First-principles data

Q: What does PBEsol on r2SCAN+rVV10 geometries give for anatase TiO2 co-doped with 3 Ta and 1 Li on Ti sites per 16 formula units (lowest arrangement found, stress-free, space group Pmm2, the ideal anatase cell's axes a ≤ b) (remark: not checked against measurements)?
A: The mean Z*aa(Li) is 1.27 e, the average Born effective charge of Li along the b axis is 1.31 e, the site-averaged BEC of Li along c is 1.24 e, the mean Z*aa(O) is -3.13 e, the average Born effective charge of O along the b axis is -3.11 e and the site-averaged BEC of O along c is -2.72 e.